{"compound": "Ba1 Cu2 Ge1 S4", "space_group": "P3₁21", "system": "lanthanum dopant on a barium site (La_Ba)", "method": "r²SCAN with HSE06 band edges", "zero-phonon line for hole capture in charge state -1 [eV]": 1.72, "reorganization energy for hole capture by the q = -1 defect [eV]": 0.58, "average phonon energy for hole capture in charge state -1 [meV]": 24, "lower limit of the Huang-Rhys parameter for hole capture at q = -1": 24.2, "classical barrier ΔEb for non-radiative hole capture in the -1 charge state [eV]": 0.56, "photoluminescence peak energy for radiative recombination of a valence-band hole with the defect in charge state -1 [eV]": 1.14}
{"compound": "Be1 Li1 P1", "space_group": "P4/nmm", "system": "beryllium on the lithium site (Be_Li)", "method": "r²SCAN with HSE06 band edges", "zero-phonon line for hole capture in charge state 0 [eV]": 1.60, "reorganization energy for hole capture by the q = 0 defect [eV]": 0.27, "photoluminescence peak energy for radiative recombination of a valence-band hole with the defect in charge state 0 [eV]": 1.33, "free-to-bound emission linewidth at room temperature (hole capture in charge state 0) [eV]": 0.31}